Calculated properties

Crystal	Symmetry	System	Theory	Remark	Result
O vacancy with 2 neighboring O replaced by 2 N, near the a-Al$_{2}$O$_{3}$/a-InGaZnO$_{4}$ interface	-	1.2 Å into the a-Al$_{2}$O$_{3}$ from interface 1	HSE	one site in one model; includes a wider rearrangement of the stack; a lower structure may be missing; the defect moves or rebonds away from this site; not checked against measurements	passivation reaction energy (exothermic negative), chemical potentials from N$_{2}$ and O$_{2}$ molecules, Fermi level at midgap of amorphous InGaZnO$_{4}$ 9.44 eV
fcc Ir symmetric tilt Σ5 (310)/[001] GB with Cl solute	-	solute on the most highly compressed Ir site, 0.94 nm² of boundary per solute atom	r²SCAN	this method missed its lab check	segregation energy relative to a substitutional site in bulk Ir (negative = favorable segregation) 0.04 eV
clean Cu(111)	-	MoO2Cl2 adsorbed on a full inhibitor layer of 3-hexyne (bound by hexyne → C6H9* + ½ H2; 2.7 per nm²), less one molecule per cell,, slab cell with a surface area of 1.48 nm²	r2SCAN+rVV10	not checked against measurements	energy of molecular adsorption, with negative values meaning bound -1.71 eV
Ga$_{4}$NiLu	Cmcm	crystal structure from r2SCAN, cell edges a, c, b in order of increasing length	LAK	-	ρ₀λ product along a (constant mean free path approximation) 11.5 ×10⁻¹⁶ Ω m²; ρλ along the b axis at constant λ 28.0 ×10⁻¹⁶ Ω m²; ρλ along the c axis at constant λ 14.4 ×10⁻¹⁶ Ω m²; product of bulk resistivity and electron mean free path ρ$_{0λ}$ (constant λ, conductivity averaged over directions) 15.6 ×10⁻¹⁶ Ω m²
fcc Ag Σ3 (77-5)/(-1 -1 11) [1-10] asymmetric tilt grain boundary	-	-	r²SCAN	not checked against measurements	bulk work of separation W$_{sep}$ for the same planes as the GB 2.03 J m-2
1T-HfS2	P-3m1	Zr on Hf's site	HSE	-	only thermodynamically stable charge state 0.00 e
a-HfF$_{4}$	-	reaction HfCl* + 3 F* → Hf vacancy + HfF3Cl(g) at a top Hf atom (originally bonded to 6 F), A = 1.39 nm² per surface cell	HSE06-D3(BJ)//r2SCAN+rVV10	not checked against measurements; one site of one small amorphous model	E$_{des}$(etch product) 2.75 eV
surface reaction SiH$_{3}$SiH$_{2}$SiH$_{2}$_ads → SiH$_{2}$SiH$_{2}$_ads + SiH$_{3}$_ads at the Co/Si-terminated (100) surface of CoSi	-	-	harmonic transition-state theory on optB88-vdW//rev-vdW-DF2	the same calculation in rev-vdW-DF2 missed its lab check on barriers; an adsorbate has partly split	lg(k$_{fwd}$/s⁻¹) at 200 °C 8.6; lg(k$_{fwd}$/s⁻¹) at 300 °C 9.3; lg(k$_{fwd}$/s⁻¹) at 400 °C 9.8
gas-phase reaction GaCpMe2 → GaMe2 + Cp	-	-	a collision-limit estimate on r2SCAN-D4//PBE0-D3(BJ)	not checked against measurements	log10 of the upper-bound first-order rate constant (s⁻¹) in the high-pressure limit at 200 °C -10.8; log10 of the upper-bound first-order rate constant (s⁻¹) in the high-pressure limit at 300 °C -5.5; log10 of the upper-bound first-order rate constant (s⁻¹) in the high-pressure limit at 400 °C -1.8
S-doped ferromagnetic Ni(100) (one Ni site substituted, 5.2 Å below the surface)	-	-	BEEF-vdW on rescaled rev-vdW-DF2 geometries	the same calculation in rev-vdW-DF2 missed its lab check on pure metals	ΔE$_{subst}$ with H$_{2}$S(g) → S + H$_{2}$(g) as the S source and ferromagnetic Ni(s) as the Ni sink 0.55 eV
an O vacancy in amorphous In-Ga oxide (In:Ga = 1:2)	-	180-atom sample no. 8	HSE	a learned potential made the glass; not checked against measurements; corrected for the glass's own relaxation; a lower path may be missing	long-range diffusion barrier relative to the most stable site, q = +2 2.05 eV
exchange reaction MoO$_{2}$Br$_{2}$(g) + BH$_{3}$(g) → MoH(O)$_{2}$Br(g) + BH$_{2}$Br(g)	-	-	collision-limit rate theory on PBE0-D3(BJ)//ωB97X-D3(BJ)	not checked against measurements; no saddle was found, and the real rate may be far lower	upper bound on log10(k$_{∞}$/cm³ molecule⁻¹ s⁻¹) at 100 °C -14.5; upper bound on log10(k$_{∞}$/cm³ molecule⁻¹ s⁻¹) at 200 °C -13.1; upper bound on log10(k$_{∞}$/cm³ molecule⁻¹ s⁻¹) at 300 °C -12.2; upper bound on log10(k$_{∞}$/cm³ molecule⁻¹ s⁻¹) at 400 °C -11.5